Relaxed structures from a DFT study of the reaction GeCl4(g) → GeCl3* + Cl* (dissociative adsorption) at two neighbouring atoms of a step's edge (bare Si and bare Si) on otherwise H-covered Si(001)-2×1 with unrebonded SB steps

They can include metastable forms and reference structures, such as a clean host or a free molecule. Learned potentials proposed many of the starting structures, and made any amorphous part.

A slab (Cl4GeH98Si204), relaxed in r2SCAN+rVV10 with the first 128 atoms held:
307
Lattice="15.3748 0 0 0 30.7495 0 0 0 27.5" pbc="T T F"
H 1.922 0.789 6
H 5.766 0.789 6
H 9.609 0.789 6
H 13.453 0.789 6
H 1.922 3.055 6
H 5.766 3.055 6
H 9.609 3.055 6
H 13.453 3.055 6
H 1.922 4.633 6
H 5.766 4.633 6
H 9.609 4.633 6
H 13.453 4.633 6
H 1.922 6.899 6
H 5.766 6.899 6
H 9.609 6.899 6
H 13.453 6.899 6
H 1.922 8.476 6
H 5.766 8.476 6
H 9.609 8.476 6
H 13.453 8.476 6
H 1.922 10.742 6
H 5.766 10.742 6
H 9.609 10.742 6
H 13.453 10.742 6
H 1.922 12.32 6
H 5.766 12.32 6
H 9.609 12.32 6
H 13.453 12.32 6
H 1.922 14.586 6
H 5.766 14.586 6
H 9.609 14.586 6
H 13.453 14.586 6
H 1.922 16.164 6
H 5.766 16.164 6
H 9.609 16.164 6
H 13.453 16.164 6
H 1.922 18.43 6
H 5.766 18.43 6
H 9.609 18.43 6
H 13.453 18.43 6
H 1.922 20.007 6
H 5.766 20.007 6
H 9.609 20.007 6
H 13.453 20.007 6
H 1.922 22.273 6
H 5.766 22.273 6
H 9.609 22.273 6
H 13.453 22.273 6
H 1.922 23.851 6
H 5.766 23.851 6
H 9.609 23.851 6
H 13.453 23.851 6
H 1.922 26.117 6
H 5.766 26.117 6
H 9.609 26.117 6
H 13.453 26.117 6
H 1.922 27.695 6
H 5.766 27.695 6
H 9.609 27.695 6
H 13.453 27.695 6
H 1.922 29.961 6
H 5.766 29.961 6
H 9.609 29.961 6
H 13.453 29.961 6
Si 1.922 1.922 6.968
Si 5.766 1.922 6.968
Si 9.609 1.922 6.968
Si 13.453 1.922 6.968
Si 1.922 5.766 6.968
Si 5.766 5.766 6.968
Si 9.609 5.766 6.968
Si 13.453 5.766 6.968
Si 1.922 9.609 6.968
Si 5.766 9.609 6.968
Si 9.609 9.609 6.968
Si 13.453 9.609 6.968
Si 1.922 13.453 6.968
Si 5.766 13.453 6.968
Si 9.609 13.453 6.968
Si 13.453 13.453 6.968
Si 1.922 17.297 6.968
Si 5.766 17.297 6.968
Si 9.609 17.297 6.968
Si 13.453 17.297 6.968
Si 1.922 21.14 6.968
Si 5.766 21.14 6.968
Si 9.609 21.14 6.968
Si 13.453 21.14 6.968
Si 1.922 24.984 6.968
Si 5.766 24.984 6.968
Si 9.609 24.984 6.968
Si 13.453 24.984 6.968
Si 1.922 28.828 6.968
Si 5.766 28.828 6.968
Si 9.609 28.828 6.968
Si 13.453 28.828 6.968
Si 0 1.922 8.327
Si 3.844 1.922 8.327
Si 7.687 1.922 8.327
Si 11.531 1.922 8.327
Si 0 5.766 8.327
Si 3.844 5.766 8.327
Si 7.687 5.766 8.327
Si 11.531 5.766 8.327
Si 0 9.609 8.327
Si 3.844 9.609 8.327
Si 7.687 9.609 8.327
Si 11.531 9.609 8.327
Si 0 13.453 8.327
Si 3.844 13.453 8.327
Si 7.687 13.453 8.327
Si 11.531 13.453 8.327
Si 0 17.297 8.327
Si 3.844 17.297 8.327
Si 7.687 17.297 8.327
Si 11.531 17.297 8.327
Si 0 21.14 8.327
Si 3.844 21.14 8.327
Si 7.687 21.14 8.327
Si 11.531 21.14 8.327
Si 0 24.984 8.327
Si 3.844 24.984 8.327
Si 7.687 24.984 8.327
Si 11.531 24.984 8.327
Si 0 28.828 8.327
Si 3.844 28.828 8.327
Si 7.687 28.828 8.327
Si 11.531 28.828 8.327
Si 0 0.002 9.624
Si 3.843 0.001 9.624
Si 7.687 0.001 9.624
Si 11.531 0.001 9.624
Si 3.844 7.685 9.621
Si 7.675 7.682 9.617
Si 11.533 7.685 9.625
Si 15.368 7.687 9.627
Si 0.002 3.841 9.742
Si 3.839 3.84 9.739
Si 7.684 3.839 9.739
Si 11.532 3.839 9.738
Si 3.863 11.512 9.72
Si 7.674 11.516 9.721
Si 11.551 11.514 9.73
Si 15.351 11.514 9.728
Si 3.862 15.375 9.678
Si 7.687 15.364 9.699
Si 11.552 15.366 9.7
Si 15.36 15.372 9.688
Si 3.874 19.223 9.676
Si 7.65 19.223 9.674
Si 11.57 19.221 9.679
Si 15.341 19.221 9.68
Si 3.862 23.067 9.685
Si 7.666 23.067 9.684
Si 11.552 23.067 9.685
Si 15.355 23.067 9.685
Si 3.86 26.924 9.713
Si 7.669 26.924 9.713
Si 11.549 26.924 9.713
Si 15.358 26.924 9.713
Si 1.922 0.02 10.932
Si 5.765 0.004 10.932
Si 9.609 0.014 10.931
Si 13.453 0.005 10.932
Si 9.598 7.636 10.909
Si 1.922 7.66 10.923
Si 5.76 7.679 10.936
Si 13.449 7.69 10.947
Si 9.607 19.229 10.937
Si 1.928 15.332 10.996
Si 9.626 15.298 11.047
Si 1.922 19.225 10.951
Si 1.921 23.114 10.993
Si 9.609 23.115 10.988
Si 9.609 26.997 11.048
Si 1.923 3.838 11.148
Si 5.758 3.832 11.14
Si 9.609 3.82 11.135
Si 13.454 3.838 11.143
Si 1.922 11.444 11.059
Si 9.61 11.417 11.074
Si 5.772 11.506 11.149
Si 5.766 15.407 11.079
Si 13.459 15.395 11.108
Si 5.761 19.24 11.11
Si 13.457 19.227 11.125
Si 5.764 23.062 11.096
Si 13.454 23.057 11.098
Si 5.764 26.923 11.137
Si 13.454 26.922 11.138
Si 1.921 26.996 11.051
Si 13.448 11.513 11.18
Si 1.932 13.39 12.338
Si 1.925 17.296 12.263
Si 9.605 17.306 12.253
Si 1.922 21.156 12.267
Si 9.608 21.159 12.262
Si 1.921 25.058 12.333
Si 9.609 25.06 12.328
Si 1.922 1.829 12.416
Si 5.764 1.822 12.409
Si 9.609 1.822 12.413
Si 13.453 1.824 12.41
Si 1.923 5.849 12.406
Si 5.752 5.843 12.395
Si 9.604 5.82 12.385
Si 13.453 5.85 12.401
Si 9.584 9.438 12.381
Si 1.923 9.476 12.389
Si 5.77 9.488 12.432
Si 9.621 13.316 12.428
Si 1.921 28.949 12.399
Si 5.765 28.935 12.408
Si 9.609 28.946 12.401
Si 13.453 28.935 12.408
Si 13.44 9.492 12.461
Si 5.752 13.501 12.459
Si 13.49 13.501 12.529
Si 5.758 17.323 12.496
Si 13.464 17.309 12.526
Si 5.763 21.158 12.516
Si 13.455 21.153 12.522
Si 5.764 24.965 12.493
Si 13.454 24.962 12.494
Si -0.001 1.211 13.628
Si 3.844 1.209 13.628
Si 7.686 1.209 13.627
Si 11.532 1.209 13.627
Si 7.683 6.417 13.598
Si 11.518 6.431 13.606
Si 0.001 6.456 13.619
Si 3.841 6.467 13.624
Si 7.687 8.814 13.629
Si 11.482 8.833 13.612
Si 0.018 8.863 13.629
Si 3.836 8.879 13.627
Si 0 29.549 13.624
Si 3.842 29.547 13.624
Si 7.687 29.547 13.624
Si 11.531 29.547 13.624
Si 3.742 17.318 13.747
Si 7.782 17.366 13.727
Si 11.415 17.378 13.736
Si 0.11 13.504 13.809
Si 3.789 13.492 13.765
Si 7.71 13.567 13.767
Si 11.51 13.599 13.842
Si 0.124 17.308 13.767
Si 0.113 21.149 13.762
Si 3.733 21.151 13.758
Si 7.796 21.174 13.753
Si 11.419 21.178 13.756
Si 0.071 24.965 13.768
Si 3.772 24.966 13.767
Si 7.757 24.979 13.762
Si 11.46 24.981 13.763
H 3.784 12.274 14.634
H 0.088 26.184 14.636
H 3.755 26.185 14.636
H 7.776 26.205 14.621
H 11.442 26.209 14.618
H 0.134 12.278 14.662
H 3.847 1.738 15.025
H 7.685 1.739 15.023
H 11.532 1.739 15.023
H 15.371 1.74 15.024
H 0.002 5.922 15.014
H 3.843 5.931 15.018
H 7.686 5.881 14.992
H 11.513 5.904 15.002
H 11.33 9.304 15.011
H 0.112 9.357 15.029
H 3.818 9.407 15.023
Si 0.766 15.419 15.015
Si 3.169 15.408 14.985
Si 8.356 15.475 14.971
Si 10.748 15.526 14.992
Si 0.726 19.231 14.98
Si 3.133 19.231 14.976
Si 8.399 19.263 14.973
Si 10.804 19.272 14.978
Si 0.717 23.059 14.997
Si 3.128 23.06 14.996
Si 8.402 23.079 14.994
Si 10.813 23.083 14.995
H 0.007 29.018 15.019
H 3.835 29.017 15.019
H 7.694 29.018 15.019
H 11.524 29.018 15.019
H 7.731 9.237 15.053
Cl 7.507 11.996 15.119
Ge 12.066 12.455 15.914
Cl 13.328 10.714 16.104
H 3.719 15.431 16.372
H 0.291 15.481 16.423
H 7.811 15.459 16.359
H 11.215 15.573 16.4
H 0.191 19.227 16.374
H 3.675 19.225 16.366
H 7.852 19.238 16.361
H 11.347 19.244 16.368
H 0.181 23.038 16.389
H 3.666 23.037 16.388
H 7.863 23.048 16.385
H 11.351 23.049 16.386
Cl 13.353 13.882 16.936
Cl 10.395 12.138 17.232

A slab (Cl4GeH98Si204, net moment 2 μB), relaxed in r2SCAN+rVV10 with the first 128 atoms held:
307
Lattice="15.3748 0 0 0 30.7495 0 0 0 27.5" pbc="T T F"
H 1.922 0.789 6
H 5.766 0.789 6
H 9.609 0.789 6
H 13.453 0.789 6
H 1.922 3.055 6
H 5.766 3.055 6
H 9.609 3.055 6
H 13.453 3.055 6
H 1.922 4.633 6
H 5.766 4.633 6
H 9.609 4.633 6
H 13.453 4.633 6
H 1.922 6.899 6
H 5.766 6.899 6
H 9.609 6.899 6
H 13.453 6.899 6
H 1.922 8.476 6
H 5.766 8.476 6
H 9.609 8.476 6
H 13.453 8.476 6
H 1.922 10.742 6
H 5.766 10.742 6
H 9.609 10.742 6
H 13.453 10.742 6
H 1.922 12.32 6
H 5.766 12.32 6
H 9.609 12.32 6
H 13.453 12.32 6
H 1.922 14.586 6
H 5.766 14.586 6
H 9.609 14.586 6
H 13.453 14.586 6
H 1.922 16.164 6
H 5.766 16.164 6
H 9.609 16.164 6
H 13.453 16.164 6
H 1.922 18.43 6
H 5.766 18.43 6
H 9.609 18.43 6
H 13.453 18.43 6
H 1.922 20.007 6
H 5.766 20.007 6
H 9.609 20.007 6
H 13.453 20.007 6
H 1.922 22.273 6
H 5.766 22.273 6
H 9.609 22.273 6
H 13.453 22.273 6
H 1.922 23.851 6
H 5.766 23.851 6
H 9.609 23.851 6
H 13.453 23.851 6
H 1.922 26.117 6
H 5.766 26.117 6
H 9.609 26.117 6
H 13.453 26.117 6
H 1.922 27.695 6
H 5.766 27.695 6
H 9.609 27.695 6
H 13.453 27.695 6
H 1.922 29.961 6
H 5.766 29.961 6
H 9.609 29.961 6
H 13.453 29.961 6
Si 1.922 1.922 6.968
Si 5.766 1.922 6.968
Si 9.609 1.922 6.968
Si 13.453 1.922 6.968
Si 1.922 5.766 6.968
Si 5.766 5.766 6.968
Si 9.609 5.766 6.968
Si 13.453 5.766 6.968
Si 1.922 9.609 6.968
Si 5.766 9.609 6.968
Si 9.609 9.609 6.968
Si 13.453 9.609 6.968
Si 1.922 13.453 6.968
Si 5.766 13.453 6.968
Si 9.609 13.453 6.968
Si 13.453 13.453 6.968
Si 1.922 17.297 6.968
Si 5.766 17.297 6.968
Si 9.609 17.297 6.968
Si 13.453 17.297 6.968
Si 1.922 21.14 6.968
Si 5.766 21.14 6.968
Si 9.609 21.14 6.968
Si 13.453 21.14 6.968
Si 1.922 24.984 6.968
Si 5.766 24.984 6.968
Si 9.609 24.984 6.968
Si 13.453 24.984 6.968
Si 1.922 28.828 6.968
Si 5.766 28.828 6.968
Si 9.609 28.828 6.968
Si 13.453 28.828 6.968
Si 0 1.922 8.327
Si 3.844 1.922 8.327
Si 7.687 1.922 8.327
Si 11.531 1.922 8.327
Si 0 5.766 8.327
Si 3.844 5.766 8.327
Si 7.687 5.766 8.327
Si 11.531 5.766 8.327
Si 0 9.609 8.327
Si 3.844 9.609 8.327
Si 7.687 9.609 8.327
Si 11.531 9.609 8.327
Si 0 13.453 8.327
Si 3.844 13.453 8.327
Si 7.687 13.453 8.327
Si 11.531 13.453 8.327
Si 0 17.297 8.327
Si 3.844 17.297 8.327
Si 7.687 17.297 8.327
Si 11.531 17.297 8.327
Si 0 21.14 8.327
Si 3.844 21.14 8.327
Si 7.687 21.14 8.327
Si 11.531 21.14 8.327
Si 0 24.984 8.327
Si 3.844 24.984 8.327
Si 7.687 24.984 8.327
Si 11.531 24.984 8.327
Si 0 28.828 8.327
Si 3.844 28.828 8.327
Si 7.687 28.828 8.327
Si 11.531 28.828 8.327
Si 0 0.002 9.624
Si 3.844 0.002 9.624
Si 7.688 0.002 9.624
Si 11.531 0.002 9.624
Si 0.001 7.686 9.625
Si 3.845 7.686 9.625
Si 7.688 7.686 9.626
Si 11.531 7.686 9.625
Si 0.001 3.844 9.746
Si 3.843 3.844 9.746
Si 7.688 3.844 9.746
Si 11.53 3.844 9.746
Si 3.861 11.514 9.714
Si 7.672 11.513 9.714
Si 11.548 11.514 9.713
Si 15.358 11.514 9.715
Si 3.86 15.373 9.683
Si 7.664 15.372 9.685
Si 11.555 15.371 9.685
Si 15.356 15.373 9.684
Si 3.878 19.218 9.683
Si 7.654 19.217 9.685
Si 11.563 19.217 9.685
Si 15.34 19.217 9.684
Si 3.864 23.065 9.687
Si 7.667 23.065 9.686
Si 11.551 23.065 9.686
Si 15.355 23.065 9.686
Si 3.861 26.923 9.714
Si 7.67 26.923 9.714
Si 11.548 26.923 9.714
Si 15.358 26.923 9.714
Si 1.922 0.021 10.932
Si 5.766 0.006 10.932
Si 9.609 0.02 10.932
Si 13.453 0.006 10.932
Si 1.923 7.667 10.933
Si 5.766 7.682 10.934
Si 9.61 7.667 10.934
Si 13.454 7.679 10.932
Si 1.921 15.329 10.992
Si 9.61 15.326 10.985
Si 1.922 19.218 10.954
Si 9.609 19.21 10.96
Si 1.922 23.109 10.995
Si 9.609 23.107 10.994
Si 1.922 11.443 11.053
Si 9.611 11.439 11.05
Si 5.766 11.515 11.138
Si 13.453 11.514 11.139
Si 5.761 15.387 11.097
Si 13.455 15.384 11.1
Si 5.766 19.215 11.128
Si 13.451 19.214 11.128
Si 13.453 23.05 11.1
Si 5.765 23.05 11.1
Si 5.765 26.919 11.14
Si 13.453 26.918 11.14
Si 1.922 26.993 11.052
Si 9.609 26.993 11.052
Si 1.922 3.844 11.154
Si 5.766 3.844 11.152
Si 9.61 3.844 11.154
Si 13.453 3.844 11.152
Si 1.92 13.385 12.331
Si 9.61 13.375 12.331
Si 1.922 17.286 12.269
Si 9.607 17.273 12.277
Si 1.921 21.149 12.268
Si 9.609 21.147 12.268
Si 1.922 25.054 12.334
Si 9.609 25.053 12.333
Si 1.922 1.831 12.416
Si 5.766 1.825 12.411
Si 9.609 1.831 12.416
Si 13.453 1.825 12.411
Si 1.923 5.857 12.417
Si 5.766 5.862 12.413
Si 9.611 5.856 12.418
Si 13.453 5.862 12.412
Si 1.923 9.488 12.401
Si 5.765 9.504 12.409
Si 9.613 9.489 12.401
Si 13.454 9.5 12.407
Si 1.922 28.949 12.399
Si 5.766 28.934 12.407
Si 9.609 28.948 12.399
Si 13.453 28.934 12.407
Si 5.757 13.476 12.491
Si 13.458 13.472 12.499
Si 5.766 17.29 12.527
Si 13.45 17.288 12.529
Si 5.765 21.141 12.522
Si 13.452 21.141 12.522
Si 5.766 24.955 12.496
Si 13.453 24.955 12.496
Si -0.001 1.21 13.629
Si 3.845 1.21 13.629
Si 7.687 1.21 13.629
Si 11.532 1.21 13.629
Si 0 6.477 13.629
Si 3.845 6.478 13.631
Si 7.688 6.479 13.63
Si 11.533 6.479 13.631
Si 0.001 8.889 13.624
Si 3.844 8.891 13.628
Si 7.69 8.89 13.619
Si 11.533 8.893 13.627
Si 0.001 29.548 13.624
Si 3.843 29.548 13.624
Si 7.688 29.548 13.624
Si 11.531 29.547 13.624
Si 7.755 13.536 13.714
Si 11.458 13.533 13.731
Si 0.074 13.478 13.773
Si 3.768 13.478 13.768
Si 0.111 17.295 13.763
Si 3.733 17.295 13.763
Si 7.797 17.295 13.772
Si 11.417 17.295 13.772
Si 0.11 21.138 13.762
Si 3.733 21.137 13.761
Si 7.798 21.142 13.761
Si 11.419 21.142 13.761
Si 0.071 24.956 13.769
Si 3.773 24.956 13.769
Si 7.759 24.959 13.768
Si 11.46 24.958 13.768
H 0.097 12.259 14.642
H 3.736 12.255 14.631
H 0.087 26.173 14.64
H 3.756 26.172 14.641
H 7.776 26.177 14.637
H 11.443 26.177 14.637
H 3.847 1.738 15.025
H 7.684 1.738 15.025
H 11.534 1.737 15.025
H 15.371 1.738 15.025
H 3.847 5.949 15.027
H 15.372 5.949 15.026
H 7.685 5.955 15.028
H 11.536 5.951 15.027
H 0.007 9.419 15.019
H 3.837 9.422 15.023
H 7.697 9.411 15.017
H 11.532 9.422 15.022
Si 0.718 15.386 15
Si 3.129 15.384 15
Si 8.4 15.376 15.007
Si 10.805 15.381 15.014
Si 0.718 19.217 14.98
Si 3.125 19.216 14.98
Si 8.405 19.223 14.982
Si 10.811 19.223 14.982
Si 0.716 23.048 14.996
Si 3.127 23.048 14.996
Si 8.403 23.052 14.996
Si 10.814 23.052 14.996
H 0.008 29.018 15.019
H 3.836 29.018 15.019
H 7.695 29.018 15.019
H 11.523 29.018 15.019
Cl 9.604 11.763 16.306
H 0.181 15.405 16.393
H 3.669 15.399 16.392
H 7.85 15.376 16.395
H 11.349 15.392 16.403
H 0.181 19.218 16.373
H 3.662 19.218 16.373
H 7.868 19.226 16.375
H 11.348 19.226 16.375
H 0.18 23.03 16.389
H 3.663 23.03 16.389
H 7.867 23.033 16.389
H 11.351 23.032 16.389
Cl 6.121 11.766 16.521
Ge 7.931 11.386 17.562
Cl 7.963 9.367 18.194
Cl 8.034 12.666 19.244

A slab (Cl4GeH98Si204, net moment 2 μB), relaxed in r2SCAN+rVV10 with the first 128 atoms held:
307
Lattice="15.3748 0 0 0 30.7495 0 0 0 27.5" pbc="T T F"
H 1.922 0.789 6
H 5.766 0.789 6
H 9.609 0.789 6
H 13.453 0.789 6
H 1.922 3.055 6
H 5.766 3.055 6
H 9.609 3.055 6
H 13.453 3.055 6
H 1.922 4.633 6
H 5.766 4.633 6
H 9.609 4.633 6
H 13.453 4.633 6
H 1.922 6.899 6
H 5.766 6.899 6
H 9.609 6.899 6
H 13.453 6.899 6
H 1.922 8.476 6
H 5.766 8.476 6
H 9.609 8.476 6
H 13.453 8.476 6
H 1.922 10.742 6
H 5.766 10.742 6
H 9.609 10.742 6
H 13.453 10.742 6
H 1.922 12.32 6
H 5.766 12.32 6
H 9.609 12.32 6
H 13.453 12.32 6
H 1.922 14.586 6
H 5.766 14.586 6
H 9.609 14.586 6
H 13.453 14.586 6
H 1.922 16.164 6
H 5.766 16.164 6
H 9.609 16.164 6
H 13.453 16.164 6
H 1.922 18.43 6
H 5.766 18.43 6
H 9.609 18.43 6
H 13.453 18.43 6
H 1.922 20.007 6
H 5.766 20.007 6
H 9.609 20.007 6
H 13.453 20.007 6
H 1.922 22.273 6
H 5.766 22.273 6
H 9.609 22.273 6
H 13.453 22.273 6
H 1.922 23.851 6
H 5.766 23.851 6
H 9.609 23.851 6
H 13.453 23.851 6
H 1.922 26.117 6
H 5.766 26.117 6
H 9.609 26.117 6
H 13.453 26.117 6
H 1.922 27.695 6
H 5.766 27.695 6
H 9.609 27.695 6
H 13.453 27.695 6
H 1.922 29.961 6
H 5.766 29.961 6
H 9.609 29.961 6
H 13.453 29.961 6
Si 1.922 1.922 6.968
Si 5.766 1.922 6.968
Si 9.609 1.922 6.968
Si 13.453 1.922 6.968
Si 1.922 5.766 6.968
Si 5.766 5.766 6.968
Si 9.609 5.766 6.968
Si 13.453 5.766 6.968
Si 1.922 9.609 6.968
Si 5.766 9.609 6.968
Si 9.609 9.609 6.968
Si 13.453 9.609 6.968
Si 1.922 13.453 6.968
Si 5.766 13.453 6.968
Si 9.609 13.453 6.968
Si 13.453 13.453 6.968
Si 1.922 17.297 6.968
Si 5.766 17.297 6.968
Si 9.609 17.297 6.968
Si 13.453 17.297 6.968
Si 1.922 21.14 6.968
Si 5.766 21.14 6.968
Si 9.609 21.14 6.968
Si 13.453 21.14 6.968
Si 1.922 24.984 6.968
Si 5.766 24.984 6.968
Si 9.609 24.984 6.968
Si 13.453 24.984 6.968
Si 1.922 28.828 6.968
Si 5.766 28.828 6.968
Si 9.609 28.828 6.968
Si 13.453 28.828 6.968
Si 0 1.922 8.327
Si 3.844 1.922 8.327
Si 7.687 1.922 8.327
Si 11.531 1.922 8.327
Si 0 5.766 8.327
Si 3.844 5.766 8.327
Si 7.687 5.766 8.327
Si 11.531 5.766 8.327
Si 0 9.609 8.327
Si 3.844 9.609 8.327
Si 7.687 9.609 8.327
Si 11.531 9.609 8.327
Si 0 13.453 8.327
Si 3.844 13.453 8.327
Si 7.687 13.453 8.327
Si 11.531 13.453 8.327
Si 0 17.297 8.327
Si 3.844 17.297 8.327
Si 7.687 17.297 8.327
Si 11.531 17.297 8.327
Si 0 21.14 8.327
Si 3.844 21.14 8.327
Si 7.687 21.14 8.327
Si 11.531 21.14 8.327
Si 0 24.984 8.327
Si 3.844 24.984 8.327
Si 7.687 24.984 8.327
Si 11.531 24.984 8.327
Si 0 28.828 8.327
Si 3.844 28.828 8.327
Si 7.687 28.828 8.327
Si 11.531 28.828 8.327
Si 0 0.002 9.624
Si 3.844 0.002 9.624
Si 7.688 0.002 9.624
Si 11.531 0.002 9.624
Si 0.001 7.686 9.625
Si 3.844 7.686 9.625
Si 7.688 7.686 9.626
Si 11.531 7.686 9.625
Si 0.001 3.844 9.746
Si 3.843 3.844 9.746
Si 7.688 3.844 9.746
Si 11.531 3.844 9.746
Si 3.86 11.514 9.714
Si 7.671 11.514 9.714
Si 11.549 11.513 9.713
Si 15.358 11.514 9.714
Si 3.86 15.373 9.683
Si 7.663 15.371 9.685
Si 11.556 15.371 9.685
Si 15.355 15.373 9.684
Si 3.878 19.218 9.683
Si 7.654 19.217 9.684
Si 11.564 19.217 9.684
Si 15.34 19.217 9.683
Si 3.864 23.065 9.687
Si 7.667 23.065 9.686
Si 11.551 23.065 9.686
Si 15.355 23.065 9.687
Si 3.861 26.923 9.714
Si 7.67 26.923 9.714
Si 11.548 26.923 9.714
Si 15.358 26.923 9.714
Si 1.922 0.021 10.932
Si 5.766 0.006 10.932
Si 9.609 0.02 10.932
Si 13.453 0.006 10.932
Si 1.923 7.667 10.933
Si 5.766 7.681 10.934
Si 9.61 7.667 10.934
Si 13.454 7.68 10.932
Si 9.611 11.439 11.05
Si 1.92 15.33 10.992
Si 9.611 15.329 10.984
Si 1.922 19.218 10.954
Si 9.609 19.212 10.959
Si 1.922 23.109 10.995
Si 9.609 23.107 10.994
Si 1.922 11.443 11.053
Si 5.766 11.514 11.137
Si 13.453 11.514 11.139
Si 5.76 15.388 11.096
Si 13.455 15.385 11.1
Si 5.766 19.215 11.127
Si 13.452 19.214 11.128
Si 13.453 23.05 11.1
Si 5.765 23.05 11.1
Si 5.765 26.919 11.14
Si 13.453 26.918 11.14
Si 1.922 26.993 11.052
Si 9.609 26.993 11.052
Si 1.922 3.844 11.154
Si 5.766 3.844 11.152
Si 9.61 3.844 11.154
Si 13.453 3.844 11.152
Si 1.919 13.386 12.33
Si 9.616 13.376 12.33
Si 1.921 17.286 12.27
Si 9.608 17.276 12.275
Si 1.922 21.15 12.268
Si 9.609 21.148 12.268
Si 1.922 25.054 12.334
Si 9.609 25.053 12.334
Si 1.922 1.831 12.416
Si 5.766 1.825 12.411
Si 9.609 1.831 12.416
Si 13.453 1.825 12.411
Si 1.923 5.857 12.417
Si 5.766 5.862 12.413
Si 9.611 5.857 12.418
Si 13.453 5.862 12.413
Si 1.923 9.488 12.401
Si 5.765 9.503 12.41
Si 9.612 9.489 12.401
Si 13.454 9.501 12.406
Si 1.922 28.949 12.399
Si 5.766 28.934 12.407
Si 9.609 28.949 12.399
Si 13.453 28.934 12.407
Si 5.755 13.476 12.49
Si 13.457 13.473 12.499
Si 5.766 17.29 12.526
Si 13.45 17.289 12.528
Si 5.765 21.141 12.522
Si 13.453 21.14 12.522
Si 5.765 24.955 12.496
Si 13.453 24.955 12.496
Si -0.001 1.21 13.629
Si 3.845 1.21 13.629
Si 7.687 1.21 13.629
Si 11.532 1.21 13.629
Si 0 6.477 13.629
Si 3.845 6.478 13.631
Si 7.687 6.478 13.629
Si 11.533 6.48 13.631
Si 0.001 8.889 13.624
Si 3.844 8.89 13.628
Si 7.69 8.889 13.62
Si 11.533 8.894 13.627
Si 0.001 29.548 13.624
Si 3.843 29.548 13.624
Si 7.688 29.548 13.624
Si 11.531 29.548 13.624
Si 7.757 13.543 13.707
Si 11.46 13.525 13.737
Si 0.074 13.478 13.772
Si 3.767 13.478 13.768
Si 0.111 17.295 13.764
Si 3.732 17.295 13.763
Si 7.797 17.296 13.77
Si 11.417 17.294 13.77
Si 0.111 21.138 13.762
Si 3.733 21.137 13.762
Si 7.798 21.142 13.761
Si 11.42 21.141 13.761
Si 0.071 24.956 13.769
Si 3.773 24.956 13.769
Si 7.758 24.958 13.768
Si 11.46 24.958 13.768
H 0.097 12.259 14.641
H 3.733 12.253 14.629
H 0.087 26.173 14.64
H 3.756 26.172 14.641
H 7.775 26.177 14.638
H 11.443 26.176 14.638
H 3.847 1.738 15.025
H 7.684 1.738 15.025
H 11.534 1.738 15.025
H 15.371 1.738 15.025
H 3.847 5.949 15.027
H 15.372 5.949 15.026
H 7.685 5.954 15.028
H 11.536 5.952 15.027
H 0.007 9.419 15.019
H 3.836 9.422 15.023
H 7.697 9.409 15.018
H 11.532 9.424 15.022
Si 0.717 15.386 15
Si 3.128 15.384 15
Si 8.402 15.378 15.006
Si 10.807 15.379 15.011
Si 0.718 19.217 14.98
Si 3.125 19.217 14.98
Si 8.405 19.223 14.982
Si 10.811 19.222 14.982
Si 0.716 23.048 14.996
Si 3.127 23.048 14.996
Si 8.404 23.052 14.996
Si 10.814 23.051 14.996
H 0.008 29.018 15.019
H 3.836 29.018 15.019
H 7.695 29.018 15.019
H 11.523 29.018 15.019
Cl 9.601 11.761 16.297
H 0.18 15.403 16.393
H 3.667 15.4 16.392
H 7.85 15.374 16.393
H 11.348 15.396 16.401
H 0.181 19.218 16.374
H 3.662 19.218 16.374
H 7.868 19.225 16.375
H 11.349 19.223 16.375
H 0.18 23.03 16.389
H 3.663 23.03 16.389
H 7.867 23.032 16.389
H 11.351 23.032 16.389
Cl 6.114 11.775 16.491
Ge 7.918 11.418 17.551
Cl 7.943 9.415 18.233
Cl 8.015 12.741 19.201
